{"formula": "β1-NiZn", "sg": "P4/mmm", "case": "(001) surface orientation, in-plane transport direction orthogonal to [100], no grain boundaries, purely diffuse surface scattering", "xc": "r²SCAN + a Boltzmann size-effect model", "remark": "not checked against measurements; its bulk resistivity comes from a calculation that missed its lab check", "thin-film resistivity at 295 K (5 nm thick) [μΩ cm]": 28.7, "thin-film resistivity at 295 K (10 nm thick) [μΩ cm]": 17.1, "thin-film resistivity at 295 K (20 nm thick) [μΩ cm]": 10.9}
{"formula": "bare NiAl(110)", "case": "Ta atom (bonded to 5 F, and to Ni of the surface) of intact adsorbed TaF5, coverage 1.08 per nm²", "xc": "PBEsol ΔSCF on r²SCAN+rVV10 geometries", "remark": "not checked against measurements; less sure for a transition metal in a compound", "core-level Ta 4f7/2 binding-energy shift (relative to Ta bonded to 5 F in gaseous TaF5, after adding the adsorbate-free surface's work function) [eV]": -5.07}
{"formula": "hydrogen-free silicon oxycarbide glass with 9 atomic percent carbon (simulated as Si42C10O64)", "case": "one NH3 molecule, deepest energy well in a single cell, centered 2.31 Å from the closest atom of the undisturbed matrix, with a closest contact of 2.00 Å between N and Si", "xc": "r²SCAN+rVV10", "remark": "not checked against measurements; the glass is a bond-switching model; for the intact gas, which may also react with the glass", "solution energy (from the free gas, negative if bound) [eV]": -1.10, "zero-point correction to the solution energy [eV]": 0.17}
{"formula": "non-crystalline In–Ga–Zn oxide with [In]:[Ga]:[Zn] = 3:2:1", "case": "In atom (with a share of the trapped electrons; neighbours O at 2.03, 2.22, 2.24 and 2.27 Å; nearest metal Ga at 2.69 Å; 1.77 Å from the defect) at an O vacancy (charge 0; the missing O was bonded to 3 In and 1 Ga; nearest metals Ga at 1.4 Å, In at 1.8 Å, In at 2.3 Å, In at 2.9 Å and Ga at 3.7 Å)", "xc": "r²SCAN ΔSCF", "remark": "not checked against measurements; a learned potential made the glass; the structure isn't a minimum in HSE06", "core-level In 3d binding-energy shift (relative to its element's mean in the defect-free film) [eV]": -0.16}
{"formula": "Sn-alloyed polar Pca2₁ ZrO2 with Sn on 18.8% of cation sites", "case": "zero external stress, random alloy modelled by one Zr26Sn6O64 SQS", "xc": "DFT-r2SCAN", "remark": "not checked against measurements", "lattice constant a [Å]": 5.346, "lattice constant b [Å]": 5.055, "lattice constant c [Å]": 5.110}
{"formula": "Hg substituting for Al at the Σ7 (321)[-111] symmetric tilt grain boundary in fcc Al", "case": "one Hg atom per 0.30 nm² of boundary, pulled along its normal at 0 K with the lateral lattice held, 52-site bicrystal 4.9 Å across at its narrowest with boundaries 14 Å apart", "xc": "DFT-r2SCAN", "remark": "not checked against measurements; the boundary with Hg rearranged before its highest stress", "change in the ideal tensile strength from the clean boundary's [%]": -22.1}
{"formula": "amorphous InGaZnO4 with a low mass density of 5.24 g cm⁻³", "case": "Ga atom (neighbours O at 1.80, 1.85, 1.88 and 1.97 Å; nearest metal Zn at 2.94 Å; 4.08 Å from the defect) at an O vacancy (charge +1; the missing O was bonded to 2 In, 1 Ga and 1 Zn; nearest metals Ga at 1.8 Å, Zn at 2.3 Å, In at 2.4 Å, In at 3.1 Å and Ga at 3.7 Å)", "xc": "LAK on r²SCAN geometries", "remark": "a learned potential made the glass; this form is never the stable one in HSE06", "net s spin on the atom (in its PAW sphere) [electrons]": 0.004, "net p spin on the atom (in its PAW sphere) [electrons]": 0.005, "net d spin on the atom (in its PAW sphere) [electrons]": 0.002}
{"formula": "SiCl2F2(a) → SiCl2F(a) + F(a) on the Si-terminated (110) face of Mo5Si3", "xc": "r²SCAN+rVV10//rev-vdW-DF2", "remark": "the same calculation in rev-vdW-DF2 missed its lab check", "activation barrier from the adsorbed reactant [eV]": 1.03, "energy of the transition state relative to the gas-phase reactant [eV]": 0.66}
{"formula": "gas-phase dissociation AlMe(OEt)⁺ → Al(OEt)⁺ + CH3", "xc": "ωB97M-V//ωB97X-D3(BJ)", "remark": "not checked against measurements", "dissociation energy at 0 K [eV]": 3.80}
{"formula": "extra Sr atom in OSG (SiCOH) with a methyl group on every Si", "case": "charge state q = +2, arithmetic mean over cells", "xc": "DFT-r2SCAN", "remark": "not checked against measurements; the glass is a bond-switching model; a saddle is unconfirmed", "barrier to migrate 10 Å from its lowest site [eV]": 1.57}
{"formula": "beta-Si3N4", "sg": "P63/m", "case": "B on Si's site, charge 0, spin 1/2, about Cs symmetry, nucleus: Si with 4 N at 1.73 to 1.75 Å, 4.13 Å from the atom with the most spin, mean of 2 alike", "xc": "DFT-HSE06", "remark": "the isotropic part lacks core polarization", "isotropic ²⁹Si hyperfine coupling a [MHz]": 1.20, "axial ²⁹Si hyperfine coupling b (A∥ = a + 2b) [MHz]": -0.22}
{"formula": "the reaction Ni(Me-amd)2(g) + H2(g) → Ni(s) + 2 HMe-amd(g)", "case": "HMe-amd: N,N'-dimethylacetamidine, Me-amd: N,N'-dimethylacetamidinate", "xc": "optB88-vdW//rev-vdW-DF2", "remark": "this method missed its lab check, putting depositions too far uphill", "electronic reaction energy [eV]": -1.23, "reaction free energy with each gas at 1 bar (200 °C) [eV]": -1.15, "reaction free energy with each gas at 1 bar (300 °C) [eV]": -1.18, "reaction free energy with each gas at 1 bar (400 °C) [eV]": -1.20}
{"formula": "hexagonal La2O3", "sg": "P-3m1", "case": "W_La center", "xc": "DD-RSH-CAM", "remark": "a further charge may be stable", "highest stable charge [e]": 3, "lowest stable charge [e]": -3}
{"formula": "bimolecular gas-phase abstraction step H + SiCl(CH3)3 → Si(CH3)3 + HCl", "xc": "PBE0-D3(BJ)//ωB97X-D3(BJ)", "remark": "the same calculation in ωB97M-V missed its lab check on activation energies", "activation enthalpy at 298 K (from separated reactants, doublet path) [kJ/mol]": 69.4}
{"formula": "H_i point defect near the interface of a-HfO2 on a-In3GaZn2O8", "case": "distance to interface 1 = 3.0 Å, in a-In3GaZn2O8, CN(O) = 1 at q = +1, CN(O) = 2 at q = -1", "xc": "TASK", "remark": "one site in one model; shallow levels aren't counted", "stable charge across the gap of amorphous In3GaZn2O8 [e]": 1}
{"formula": "α-Al2O3", "sg": "R-3c", "case": "(Ge_Al–H_i) defect complex, charge +1, spin 1/2, about C1 symmetry, nucleus: Ge with 5 O at 1.82 to 2.14 Å, part of the defect and with the most spin", "xc": "PBEsol on HSE06 geometries", "remark": "this charge is never the stable one", "quadrupole coupling eQVzz/h of ⁷³Ge [MHz]": 23.1, "net spin on the atom (in its Voronoi cell) [electrons]": 0.385}
{"formula": "unsupported (011) nanosheet comprising 8 cationic layers of orthorhombic Pca21-Hf0.5Zr0.5O2", "case": "spontaneous polarization along c, Hf/Zr/Hf/Zr plane sequence, top and bottom surfaces each with 1 HF added per 37 Å²", "xc": "LDA on r²SCAN+rVV10 geometries", "remark": "not checked against measurements; includes the effect of the field from its faces' net charge; it may have no barrier to the lower form; rough, as the bare film leaves this phase; only metastable", "energy change from the bare film (per HF taken up, negative if favorable) [eV]": -1.831}
{"formula": "W at the Mo(110)/TiN(111) coincidence interface with Ti-terminated TiN", "case": "interfacial solute density of one atom per 0.98 nm², 14:13 surface cells in coincidence at 0.8°, TiN side strained by 0.2% and -2.7%", "xc": "RPBE", "remark": "the same calculation in r2SCAN missed its lab check; an idealized interface, with no sites tried inside the TiN", "Rice-Wang change in the work of separation per solute atom (negative if embrittling) (solute on the Mo fracture surface) [eV]": 0.01}
{"formula": "clean tungsten (110) surface", "case": "tetrakis(dimethylamido)molybdenum adsorbed on a full inhibitor layer of acetic acid (bound by AcOH → C2H3O2* + ½ H2; 7.4 per nm²), less one molecule per cell,, 1.48 nm² supercell, gas pressure 10 Pa", "xc": "transition-state theory on optB88-vdW//r²SCAN+rVV10", "remark": "not checked against measurements; with estimated vibrations", "log10 of the equilibrium fractional coverage by the intact molecule, ignoring reactions (250 °C)": -9.8}
{"formula": "SiCl2 on a free-standing MoS2 monolayer", "case": "molecular adsorption, coverage 0.72 nm⁻²", "xc": "r²SCAN+rVV10", "remark": "not checked against measurements", "adsorption energy (negative if bound) [eV]": -0.51}
{"formula": "amorphous form of HfF4", "case": "ligand transfer F* + BCl3 → Cl* + BFCl2, which hands Cl to a top Hf atom (originally bonded to 6 F), surface area of 1.39 nm² per cell", "xc": "RPBE//r²SCAN+rVV10", "remark": "r2SCAN+rVV10 missed its lab check on barriers; a lower path may exist; much of the barrier may be the way back from a partly reacted state; one site of one small amorphous model; this method's largest rise lies between other states", "transition-state energy (relative to the separated reactants) [eV]": 0.66, "reverse barrier (from the adsorbed products) [eV]": 0.25, "overall barrier (largest rise from any state to a later one, desorption included) [eV]": 0.70}
{"formula": "ZrO2:Gd (Pca2₁, 6.25% cation-site substitution, 1.56% of O sites vacant for charge balance)", "case": "(001) film, biaxial strain ε = +2%, one quasi-random cation arrangement in a Zr30Gd2O63 cell", "xc": "DFT (LDA)", "remark": "not checked against measurements", "lattice constant a [Å]": 5.320, "lattice constant b [Å]": 5.143, "lattice constant c [Å]": 5.004}
{"formula": "HCHO adsorbed on the Si-terminated NbSi2(10-12) surface", "xc": "detailed balance with unit sticking on RPBE//rev-vdW-DF2", "remark": "the same calculation in rev-vdW-DF2 missed its lab check on binding energies; the surface itself rearranges", "log10 of the desorption rate constant in s⁻¹ (200 °C)": 6.8, "log10 of the desorption rate constant in s⁻¹ (300 °C)": 8.7, "log10 of the desorption rate constant in s⁻¹ (400 °C)": 9.9}
{"formula": "amorphous indium-silicon oxide with a cation ratio of In:Si = 5:1", "xc": "DFT-HSE06", "remark": "a learned potential made the glass; not checked against measurements; this method's gaps are too narrow, to judge by measurements on In-Ga-Zn oxides; larger cells give narrower gaps", "computed gap with tail states [eV]": 2.38}